PBEsol run on ordered YIn0.5Ga0.5O3 (#187), +2% uniaxial strain along [1-100] finished: a-axis length = 3.639 Å, c-axis lattice parameter = 11.71 Å, crystal density = 5.742 g/cm³, average nearest-neighbor distance = 2.058 Å, shortest Y nearest-neighbour distance = 2.276 Å, maximum first-shell Y–neighbour separation r_max = 2.321 Å
PBE run on ordered Zr0.5Ti0.5SnS4, two-dimensional structure finished: a-axis length = 7.231 Å, unit-cell parameter b = 12.76 Å, average nearest-neighbor distance = 2.511 Å, thickness between the outermost atoms = 2.974 Å, shortest S nearest-neighbour distance = 2.457 Å, maximum first-shell S–neighbour separation r_max = 2.637 Å